Relaxed structures from a DFT study of the aqueous cleavage of the In-N bond of In(NH2)2(NH3)-NHIn(NH2)2(NH3) (a cluster model of InN) by HCl; 3 further explicit waters, its parts already together

They can include metastable forms and fragments. Learned potentials proposed many of the starting structures.

The reactants' complex (1 Cl, 22 H, 2 In, 7 N and 3 O atoms, singlet), relaxed in B3LYP-D4 in a continuum of water:
35
pbc="F F F"
N -2.881 -1.242 1.148
In -0.736 -2.056 0.632
N 1.474 -2.749 0.251
N -1.171 -2.108 -1.442
N 0.137 -0.196 1.377
In 1.074 1.184 -0.136
N 1.846 2.816 -1.656
N -0.626 0.792 -1.636
N -0.275 2.92 0.708
Cl -3.375 1.873 0.001
O -1.103 -3.565 2.056
O 2.224 -0.349 -1.14
O 2.693 1.858 1.116
H -3.044 -0.294 0.77
H -3.614 -1.848 0.771
H 2.02 -2.89 1.104
H 1.561 -3.6 -0.308
H -0.606 -2.804 -1.934
H -2.146 -2.354 -1.626
H -0.794 -0.234 -1.734
H 0.868 -0.431 2.055
H 1.092 3.348 -2.099
H 2.458 3.493 -1.194
H -1.512 1.2 -1.305
H -0.436 1.175 -2.564
H -1.277 2.698 0.589
H -0.107 3.052 1.708
H -0.109 3.824 0.26
H -0.341 -4.162 2.102
H 1.897 -1.959 -0.279
H -3.033 -1.192 2.158
H 3.162 -0.122 -1.072
H 2.391 2.388 -2.409
H 2.848 1.208 1.817
H -0.561 0.328 1.912

The products' complex (1 Cl, 22 H, 2 In, 7 N and 3 O atoms, singlet), relaxed in B3LYP-D4 in a continuum of water:
35
pbc="F F F"
N 4.238 0.319 0.122
In 2.03 0.87 0.936
N -0.023 1.611 1.828
N 1.588 1.749 -0.948
N 1.516 -1.167 1.295
In -2.021 -0.688 -1.152
N -1.342 -1.504 0.875
N 0.134 -0.599 -1.945
N -4.239 -0.842 -0.381
Cl -2.894 0.253 -3.424
O 3.098 1.894 2.46
O -1.941 1.277 -0.302
O -2.204 -2.71 -1.845
H 4.769 1.145 -0.167
H 4.199 -0.307 -0.686
H -0.321 1.056 2.633
H -0.006 2.587 2.13
H 0.978 2.565 -0.854
H 2.431 2.08 -1.424
H 0.649 0.275 -1.674
H 1.705 -1.407 2.272
H -1.794 -1.004 1.644
H -1.589 -2.49 0.983
H 0.678 -1.392 -1.596
H 0.134 -0.664 -2.965
H -4.422 -1.729 0.095
H -4.9 -0.777 -1.159
H -4.472 -0.092 0.274
H 2.475 2.299 3.08
H -0.75 1.52 1.089
H 4.793 -0.155 0.838
H -1.851 1.925 -1.015
H -0.301 -1.417 1.016
H -2.459 -2.69 -2.778
H 2.114 -1.791 0.748

An intermediate (1 Cl, 22 H, 2 In, 7 N and 3 O atoms, singlet), relaxed in B3LYP-D4 in a continuum of water:
35
pbc="F F F"
N 1.8 0.926 1.942
In -0.534 0.814 1.756
N -2.913 0.856 1.528
N -0.671 -1.227 2.333
N -0.323 1.207 -0.367
In 0.924 -0.235 -1.605
N 0.812 1.311 -3.409
N 1.369 -1.916 -0.007
N -0.809 -1.376 -2.202
Cl 2.632 -1.607 -3.163
O -0.616 2.49 3.029
O -2.043 -2.305 0.053
O 2.633 0.836 -0.845
H 2.226 0.885 0.995
H 2.188 0.155 2.492
H -3.267 1.737 1.145
H -3.395 0.703 2.417
H -1.47 -1.371 2.957
H 0.147 -1.527 2.87
H 2.299 -1.831 0.407
H 0.099 2.133 -0.476
H -0.144 1.471 -3.736
H 1.203 2.223 -3.162
H 0.684 -1.919 0.758
H 1.323 -2.83 -0.461
H -1.435 -0.792 -2.764
H -0.527 -2.138 -2.825
H -1.499 -1.982 0.815
H -1.536 2.755 3.174
H -3.212 0.11 0.894
H 2.109 1.792 2.389
H -1.584 -1.955 -0.782
H 1.349 0.957 -4.205
H 3.428 0.372 -1.143
H -1.247 1.279 -0.8

An intermediate (1 Cl, 22 H, 2 In, 7 N and 3 O atoms, singlet), relaxed in B3LYP-D4 in a continuum of water:
35
pbc="F F F"
N -2.37 2.426 1.432
In -0.376 1.158 1.76
N 1.631 0.002 2.018
N 0.588 2.31 0.001
N -1.136 -0.302 0.26
In 0.239 -1.416 -1.101
N 1.139 -2.932 -2.686
N 1.724 0.107 -1.488
N -1.064 -0.713 -2.95
Cl -1.618 -3.437 -0.945
O -1.31 0.054 3.369
O 0.354 2.747 3.031
O 1.32 -2.43 0.476
H -3.201 1.829 1.443
H -2.382 2.935 0.544
H 1.848 -0.142 3.006
H 2.425 0.498 1.608
H 1.288 2.99 0.304
H -0.094 2.819 -0.566
H 1.908 0.188 -2.492
H -1.817 0.188 -0.326
H 1.332 -2.507 -3.596
H 2.017 -3.332 -2.348
H 0.164 2.522 3.953
H 2.624 -0.156 -1.075
H -1.496 0.201 -2.792
H -0.525 -0.643 -3.817
H -1.821 -1.38 -3.115
H -1.068 0.456 4.216
H 1.575 -0.93 1.562
H -2.49 3.119 2.174
H 1.058 1.596 -0.618
H 0.487 -3.706 -2.835
H 0.736 -3.109 0.845
H -1.688 -1.013 0.746

An intermediate (1 Cl, 22 H, 2 In, 7 N and 3 O atoms, singlet), relaxed in B3LYP-D4 in a continuum of water:
35
pbc="F F F"
N 0.626 3.11 0.412
In -0.409 1.345 1.581
N -1.525 -0.478 2.535
N 1.451 0.728 2.392
N -0.957 0.587 -0.398
In 0.665 -0.46 -1.543
N -0.3 0.209 -3.572
N 1.527 -1.412 0.335
N -0.681 -2.329 -1.681
Cl 2.452 -1.696 -2.993
O -1.732 2.758 2.417
O -0.847 -2.828 1.087
O 1.883 1.302 -1.466
H -0.032 3.74 -0.051
H 1.201 2.654 -0.319
H -2.541 -0.368 2.495
H -1.284 -0.592 3.523
H 1.346 0.35 3.337
H 2.11 1.505 2.471
H 0.809 -2.065 0.711
H -1.282 1.376 -0.964
H 0.126 1.072 -3.917
H -0.169 -0.502 -4.296
H 2.386 -1.932 0.154
H 1.709 -0.698 1.072
H -1.592 -2.148 -2.109
H -0.242 -3.084 -2.212
H -0.836 -2.658 -0.697
H -2.341 2.317 3.028
H -1.286 -1.374 2.042
H 1.24 3.688 0.99
H -1.029 -3.673 1.522
H -1.306 0.38 -3.492
H 2.627 1.209 -2.078
H -1.766 -0.034 -0.316

An intermediate (1 Cl, 22 H, 2 In, 7 N and 3 O atoms, singlet), relaxed in B3LYP-D4 in a continuum of water:
35
pbc="F F F"
N -0.435 1.59 3.673
In 0.25 0.632 1.536
N -1.818 0.624 0.871
N -0.234 -1.477 2.605
N 1.166 -0.521 -0.187
In 0.361 -0.369 -2.233
N -0.269 1.837 -1.939
N 1.044 -2.601 -2.634
N -1.669 -1.075 -1.429
Cl 2.664 0.452 -3.17
O 2.216 0.562 2.467
O 0.615 2.62 0.684
O -0.485 -0.354 -4.201
H -1.427 1.417 3.852
H 0.083 1.227 4.477
H -2.106 1.569 0.6
H 1.092 -2.794 -3.637
H -0.592 -2.16 1.933
H 0.595 -1.892 3.038
H 1.972 -2.79 -2.246
H 2.157 -0.269 -0.227
H -1.285 1.952 -1.954
H 0.109 2.422 -2.687
H 1.565 2.806 0.723
H 0.403 -3.288 -2.227
H -1.854 -0.49 -0.566
H -2.442 -0.948 -2.086
H -1.672 -2.06 -1.152
H 2.238 1.142 3.241
H -2.437 0.373 1.646
H -0.307 2.605 3.67
H -0.94 -1.388 3.339
H 0.078 2.208 -1.03
H 0.198 -0.048 -4.816
H 1.165 -1.513 0.069

A reactant or product on its own (1 Cl, 7 H, 1 In and 3 N atoms, singlet), relaxed in B3LYP-D4 in a continuum of water:
12
pbc="F F F"
N 0.477 2.106 0.331
In 0.479 0.049 -0.012
N 0.873 -1.417 1.416
N -1.678 -0.372 -0.591
Cl 1.366 -0.562 -2.264
H 1.33 2.395 0.816
H 0.473 2.614 -0.558
H 1.091 -2.308 0.961
H 1.702 -1.175 1.967
H -1.809 -1.348 -0.874
H -1.981 0.212 -1.376
H -2.323 -0.194 0.185
